Computed values

ωB97M-V//ωB97X-D3(BJ) run on gas-phase insertion TiCpCl3 + SiCl2 → Ti(SiCl3)CpCl2 (remark: this method missed its lab check on transition metals' reaction enthalpies) finished: reaction enthalpy at 298 K = -118.0 kJ/mol, Gibbs energy of reaction at 100 °C and 1 bar = -43.6 kJ/mol, Gibbs energy of reaction at 200 °C and 1 bar = -22.5 kJ/mol, Gibbs energy of reaction at 300 °C and 1 bar = -1.5 kJ/mol, Gibbs energy of reaction at 400 °C and 1 bar = 19.6 kJ/mol
PBE0-D3(BJ)//ωB97X-D3(BJ) run on ligand redistribution SiHCl3(g) + SiH(CH3)3(g) → SiH2Cl2(g) + SiCl(CH3)3(g) (remark: not checked against measurements) finished: reaction enthalpy at 298 K = -20.7 kJ/mol
PBE0-D3(BJ)//ωB97X-D3(BJ) run on gas-phase abstraction Co(tmeda)Cl2 + SiH3 → Co(tmeda)Cl + SiH3Cl, tmeda: tetramethylethylenediamine (remark: the same calculation in ωB97M-V missed its lab check on transition metals' reaction enthalpies) finished: reaction enthalpy at 298 K = -30.5 kJ/mol
PBE0-D3(BJ)//ωB97X-D3(BJ) run on abstraction IrCl3(g) + SiH3(g) → IrCl2(g) + SiH3Cl(g) (remark: the same calculation in ωB97M-V missed its lab check on transition metals' reaction enthalpies; strong spin-orbit coupling is left out) finished: reaction enthalpy at 298 K = -201.2 kJ/mol
CCSD(T)//PBE0-D3(BJ) run on gas-phase reaction TaF4(NEt2) → TaHF4 + EtN=CHMe (remark: not checked against measurements) finished: reaction enthalpy at 298 K = 203.7 kJ/mol
ωB97M-V//ωB97X-D3(BJ) run on gas-phase formation of Ga(SiCl3)(CH3)2 and CH4 from Ga(CH3)3 and SiHCl3 by silylation (remark: not checked against measurements) finished: reaction enthalpy at 298 K = -35.3 kJ/mol, Gibbs energy of reaction at 100 °C and 1 bar = -30.7 kJ/mol, Gibbs energy of reaction at 200 °C and 1 bar = -28.6 kJ/mol, Gibbs energy of reaction at 300 °C and 1 bar = -26.3 kJ/mol, Gibbs energy of reaction at 400 °C and 1 bar = -23.8 kJ/mol
CCSD(T)//PBE0-D3(BJ) run on gas-phase reaction Zn(N(CH3)2)(C2H5) → Zn(N(CH3)2) + C2H5 (remark: not checked against measurements) finished: reaction enthalpy at 298 K = 304.8 kJ/mol
CCSD(T)//ωB97X-D3(BJ) run on ligand redistribution GeH4(g) + Al(CH3)3(g) → GeH3CH3(g) + AlH(CH3)2(g) (remark: not checked against measurements) finished: reaction enthalpy at 298 K = 13.9 kJ/mol
CCSD(T)//ωB97X-D3(BJ) run on the gas-phase addition MoO2Br2 + SiH4 → MoO(SiH3)(OH)Br2 (remark: not checked against measurements) finished: reaction enthalpy at 298 K = 45.9 kJ/mol
CCSD(T)//PBE0-D3(BJ) run on gas-phase reaction SiH3(NEt2) → SiH2 + HNEt2 (remark: not checked against measurements) finished: reaction enthalpy at 298 K = 265.2 kJ/mol
ωB97M-V//PBE0-D3(BJ) run on gas-phase reaction SiH2(NMe2)2 + HF → SiH2F(NMe2) + HNMe2 (remark: not checked against measurements) finished: reaction enthalpy at 298 K = -84.7 kJ/mol, Gibbs energy of reaction at 298 K and 1 bar = -93 kJ/mol, Gibbs energy of reaction at 500 K and 1 bar = -100 kJ/mol, Gibbs energy of reaction at 700 K and 1 bar = -106 kJ/mol
CCSD(T)//ωB97X-D3(BJ) run on ligand redistribution WO2Cl2(g) + AlI3(g) → WO2ClI(g) + AlClI2(g) (remark: not checked against measurements) finished: reaction enthalpy at 298 K = -9.0 kJ/mol